DFT results

AlTi4N3 (P63/mmc, hexagonal), point defect Mn_{Ti} (3-fold site), 4.17% Mn doping
functional: DFT (PBEsol)
remark: doubtful: the moment doesn't fit the electron count, so bands are partly filled on this k-mesh
net spin moment of the cell: 2.032 μB
largest spin moment on one atom: 2.012 μB

La2RuZn4 (P4/nmm)
functional: PET-OMat-S (machine-learned potential)
volume: 20.3 Å³/atom

ZnCo2Zr (P4/mmm, tetragonal), point defect Cd_{Zn}, on 1 of 8 sublattice sites
functional: r2SCAN meta-GGA
substitution energy: 0.86 eV

Sn3GaAg12 (P4/mmm, tetragonal), neutral point defect V_{Ag} (site 5 of 5), 32-atom host supercell, chemical potentials taken from the elemental phases
functional: PET-OMAD-S (machine-learned potential)
formation energy: 0.54 eV